Calculated properties

According to r²SCAN+rVV10, ScRh5 in Cmmm has a net moment of 0.0 μB/atom. At the r²SCANh level, tetragonal Li₂Mg₃Si₂ in P4₂mc shows a net moment of 0.0 μB/atom. At the r2SCAN level, hexagonal PbS₂Ta in P6̄m2 shows a net moment of 0.0 μB/atom. According to r²SCAN+rVV10, orthorhombic NbO₅V in Pnma has a net moment of 0.0 μB/atom. According to r²SCAN+rVV10, trigonal As₂CaMg₂ in P3̄m1 has a net moment of 0.0 μB/atom. According to r2SCAN, orthorhombic B₄Fe₂Mn in Immm has a net moment of 0.0 μB/atom. At the r2SCAN level, monoclinic Ca₂InPt₂ in C2/c shows a net moment of 0.0 μB/atom. At the r²SCAN+rVV10 level, tetragonal AgCd₂InS₄ in I4̄2m shows a net moment of 0.0 μB/atom. At the r²SCAN+U level, Na4CuO3 in Cc (remark: the magnetic order is undecided) shows a net moment of 0.1 μB/atom. At the HSEsol level, trigonal Ge₂Te₃ in P3̄1m shows a net moment of 0.0 μB/atom. At the r2SCAN level, rhombohedral Y₂Zn₁₇ in R3̄m shows a net moment of 0.0 μB/atom. According to r²SCAN+rVV10, BiTeS in C2/m has a net moment of 0.0 μB/atom. According to r²SCAN+rVV10, AlS in R3m has a net moment of 0.0 μB/atom. According to r2SCAN, orthorhombic AsLiSr in Pnma has a net moment of 0.0 μB/atom. At the r²SCAN+U level, monoclinic AgCrO₈S₂ in C2/m shows a net moment of 0.0 μB/atom. According to r²SCAN+D4, orthorhombic ScSe₅ in Cmcm has a net moment of 0.0 μB/atom. At the r2SCAN level, cubic Ag₄CdGd in F4̄3m shows a net moment of 0.0 μB/atom. According to r2SCAN, Ruddlesden-Popper Ba₂S₄Zr has a net moment of 0.0 μB/atom. According to r²SCAN+rVV10, hexagonal Ca₅FP₃ in P6₃/mcm has a net moment of 0.0 μB/atom. According to HSE06, orthorhombic distrontium germanide has a net moment of 0.0 μB/atom. According to r²SCAN+rVV10, rhombohedral BiGeTe₃ in R3̄ has a net moment of 0.0 μB/atom. According to r2SCAN, orthorhombic B₂NbZr in Amm2 has a net moment of 0.0 μB/atom. At the r²SCAN+rVV10 level, BaAg2SiTe4 in I222 shows a net moment of 0.0 μB/atom. At the r2SCAN level, monoclinic AlBBeO₇Y₂ in P2₁ shows a net moment of 0.0 μB/atom.